Computed values

| formula | symmetry | system | theory | result |
|---|---|---|---|---|
| Pd7Y | Fm-3m, No. 225 | neutral H at an interstitial site (H_{i}), Pd-rich limit, 32-atom supercell | PET-MAD-S 1.6 (machine-learned potential) | ΔE_f -0.11 eV |
| Al6Fe | Cmcm, No. 63 | Co replacing Al (CoAl) (site 3 of 3), on 1 of 24 sublattice sites | r2SCAN meta-GGA | DOS within ~0.4 eV of E_F 0.340 states/eV per atom |
| LaPd5Al2 | I4/mmm | - | PET-MAD-S 1.6 (machine-learned potential) | minimum optical phonon frequency ω_min at the Γ point (imaginary modes negative) 71.65 cm^-1 |
| KZnB3O6 | P-1 | Bi substituting for Zn, 1 in 4 | vdW-DF2 | net spin magnetic moment per cell 1 Bohr magnetons |